First-principles data

According to PBE+D3(BJ), a 2D form of Ga$_2$SeS [#156] (layer number N = 1) has a cleavage energy of 0.29 J/m².